Computed values

the gas-phase reaction SeMe(NEtMe) → SeMe + NEtMe
functional: a collision-limit estimate on ωB97M(2)//PBE0-D3(BJ)
remark: not checked against measurements
log10 of an upper bound on the high-pressure rate constant in s⁻¹ (200 °C): -4.0
log10 of an upper bound on the high-pressure rate constant in s⁻¹ (300 °C): 0.0
log10 of an upper bound on the high-pressure rate constant in s⁻¹ (400 °C): 2.8

AlSb in F-43m, interstitial Zn
functional: HSE06
remark: a lower state may be missing; this method missed its lab check on levels
zero phonon line (electron capture at charge +1): 1.14 eV
relaxation energy (electron capture at charge +1): 0.07 eV
emission peak if radiative (electron capture at charge +1): 1.07 eV
emission width at 300 K (electron capture at charge +1): 0.14 eV

intralayer Ti interstitial in free-standing monolayer 2H-MoTe2
functional: rev-vdW-DF2
most stable charge with Fermi level in mid gap: 0.00 e

the gas-phase reaction TiCp(NMe2)3 → TiCp(NMe2)2 + NMe2
functional: a collision-limit estimate on ωB97M(2)//PBE0-D3(BJ)
remark: not checked against measurements
log10 of an upper bound on the high-pressure rate constant in s⁻¹ (200 °C): -11.8
log10 of an upper bound on the high-pressure rate constant in s⁻¹ (300 °C): -6.2
log10 of an upper bound on the high-pressure rate constant in s⁻¹ (400 °C): -2.4

amorphous InGaZnO4 of low density (5.24 g/cm³), O atom (bonded to 1 In and 2 Ga; 2.81 Å from the defect) at interstitial H (charge -1; as H on metal; nearest metals Ga at 1.6 Å, Zn at 3.1 Å, Zn at 3.2 Å, Ga at 3.2 Å and Zn at 3.3 Å)
functional: r²SCAN
remark: such values missed their lab check; a learned potential made the glass; usually not the lowest form at this charge
quadrupole coupling C_Q of ¹⁷O: 4.85 MHz
field-gradient asymmetry η: 0.09

amorphous phase of In-Ga-Zn-O with 2:1:1 cation stoichiometry, O atom (bonded to 2 In and 2 Zn; 3.26 Å from the defect) at interstitial H (charge +1; as a hydroxyl; nearest metals Zn at 2.3 Å, Ga at 2.4 Å, Zn at 2.9 Å, Zn at 3.0 Å and In at 3.0 Å)
functional: r²SCAN
remark: not checked against measurements; a learned potential made the glass; the structure isn't a minimum in HSE06; without the cell's charged background, about 0.2 eV higher per unit of positive charge; with the core hole its sign may differ
initial-state O 1s binding-energy shift (relative to its element's mean in the defect-free film): 0.16 eV
initial-state O 1s binding-energy shift (relative to the same atom without the defect): 0.08 eV

EtI adsorbed on dried amorphous SiO2, with strained, exposed Si and 1.4 free OH per nm², molecularly adsorbed at 0.69 per nm²
functional: r²SCAN+rVV10
remark: this method missed its lab check; one small patch, and a learned potential made the glass; the surface is metastable, as it has a lower form
adsorption energy (negative if bound): -0.64 eV

pair of neutral V and Pd atoms in vacuum, ΔE = E_pair − ΣE_atom, lowest electronic state identified
functional: scalar-relativistic MP2
remark: not checked against measurements; less sure, as one determinant describes the pair poorly
interaction energy (1.8 Å apart): -0.042 eV
interaction energy (2 Å apart): -1.492 eV

HfN (hafnium nitride) in Fm-3m, cubic, H at an interstitial site (H_i), H at its preferred site, with 4 Hf and 4 N in its coordination shell
functional: r²SCAN
Bader charge of H: -0.52 e
Bader volume of H: 3.4 Å³

oxygen vacancy (V_O) in amorphous indium zinc oxide with In:Zn = 1:1, structure 7, 162 atoms per cell, E_F = E_C, μ = ½E(O2)
functional: HSE06
remark: a learned potential made the glass; not checked against measurements
formation energy at the most stable site (charge +2): 1.35 eV
formation energy at the most stable site (charge 0): 2.31 eV

AlMe2Cl adsorbed on hydroxylated monoclinic HfO2(001), with 7.6 bridging OH per nm², molecularly adsorbed at 0.95 per nm²
functional: RPA@PBEsol//r²SCAN+rVV10
remark: not checked against measurements; counts from the monomer, though the vapour can be largely dimers
adsorption energy (negative if bound): -2.01 eV

adlayer of TiCp on Al-terminated Al3Ti(110), cell cross-section 1.4 nm^2
functional: r²SCAN+rVV10//rev-vdW-DF2
remark: not checked against measurements; may include the slab's own magnetism
mean formation energy per adsorbate (2.9 per nm², against Ti(s), CH4(g) and H2(g)): 4.45 eV

Al in Fm-3m, In on Al's site at the intrinsic stacking fault on (111), relative to its site in the bulk
functional: PBEsol on rescaled r²SCAN geometries (VASP)
remark: not checked against measurements
site energy (1.2 Å from the fault's middle, in hexagonal stacking): -0.052 eV
site energy (3.5 Å from the fault's middle, in cubic stacking): 0.000 eV

Ca3Al2Si2 in Immm, orthorhombic, r2SCAN-relaxed structure, a < b < c
functional: PBEsol + Boltzmann transport with a constant mean free path
remark: the same calculation in r2SCAN missed its lab check; so anisotropic that a polycrystal's value can lie far from the mean
apparent carrier density from the size of the mean Hall coefficient at 295 K: 4.34 ×10²² cm⁻³
Hall mobility at 295 K per nm of mean free path: 0.389 cm²/(V s)

reaction Ir(chd)* → Ir* + chd* on Ir(111), chd: 1,3-cyclohexadiene
functional: r²SCAN+rVV10//rev-vdW-DF2
remark: this method puts whole depositions too far uphill
reaction energy (each species adsorbed separately): 0.46 eV

free-standing (001) slab of tetragonal (P42/nmc) Hf0.5Zr0.5O2 with 2 cation layers, 2 H2O adsorbed on each side of the slab per 26 Å² cell, Hf and Zr on alternating planes, indexed to a 3.6 × 3.6 × 5.2 Å bulk cell
functional: r²SCAN+rVV10
remark: this method missed its lab check; the film left that phase as it relaxed, and what it became depends on the search; the bare film was held to its symmetry
energy change from the bare film (per H2O taken up, negative if favorable): -1.411 eV

an adlayer of atomic F on Al-terminated Al3Ta(110), 1.4 nm² cell
functional: RPBE//rev-vdW-DF2
remark: not checked against measurements; the surface itself rearranges; at best metastable in rev-vdW-DF2; lies above a mixture of thinner and denser layers in rev-vdW-DF2; may be far too high, as forms that rebuild the surface were set aside
mean formation energy per adsorbate (17.2 per nm², against F2(g)): -3.87 eV

gaseous CuCp(py)⁺, doublet, cation of: (cyclopentadienyl)(pyridine)copper
functional: ωB97X-D3(BJ)
zero-point energy: 4.741 eV

the reaction cyclo[CH2CH2CH2CHCH]* → cyclo[CH2CH2CHCHCH]* + H* on Al/Ir-terminated IrAl(110)
functional: harmonic transition-state theory on optB88-vdW//rev-vdW-DF2
remark: the same calculation in rev-vdW-DF2 missed its lab check on barriers
log10 of the forward rate constant in s⁻¹ (200 °C): 4.5
log10 of the forward rate constant in s⁻¹ (300 °C): 6.0
log10 of the forward rate constant in s⁻¹ (400 °C): 7.1
log10 of the backward rate constant in s⁻¹ (300 °C, per site at unit coverages): 4.4
log10 of the reaction probability per collision from the gas (300 °C): -0.8

SiO2 on Si0.75Ge0.25(001) coherently strained to Si, Si dangling bond (backed by two Si and one Ge, a model of the Pb1 centre) near the interface, 1.0 Å into the Si0.75Ge0.25 from interface 1, total charge 0, reaction: Si-H + H2O → Si-OH + H2
functional: HSE06
remark: one path at one site in one model; the products have a lower arrangement; not checked against measurements
energy of the final state relative to the neutral passivated site alone and H2O in the gas: 0.67 eV

dissociation of adsorbed SiFI into adsorbed SiF and adsorbed I on the Ru/Si-terminated (110) surface of CsCl-type RuSi
functional: RPBE//rev-vdW-DF2
remark: not checked against measurements
reaction energy (each species adsorbed separately): -0.18 eV

amorphous TiO2 with 4.1 OH/nm², butanal adsorbed, simulation cell cross-section 1.46 nm²
functional: rev-vdW-DF2//r²SCAN+rVV10
remark: not checked against measurements; one patch of a glass that a learned potential made
molecular adsorption energy (negative if bound): -1.04 eV

Si(001)-2×1 with all other surface sites capped by H, band of the Si-H stretch of SiH bonded to Ge and two Si (one mode per cell) at the reacting site after the step Cl* + H* → HCl(g) (with one atom from each of two neighbouring top atoms that aren't dimerised (SiH-Cl and GeH-H); each site atom also has an outer H), supercell cross-section 2.4 nm²
functional: rev-vdW-DF2
remark: not checked against measurements; the product may have lower forms
infrared intensity (per cell, field normal to the surface): 18 km/mol

bare Co(0001), reacted GeH4 (split into GeH (on Co) and 3 × H (on Co)), coverage 1.19 per nm²
functional: r²SCAN on r²SCAN+rVV10 geometries
remark: other products may be lower
work function with the adsorbate: 4.56 eV